DFT results

Task: estimate the DD-RSH-CAM result for interstitial Na in 3C-SiC (F-43m).
Answer: closest sodium–carbon distance, charge state +1 1.98 Å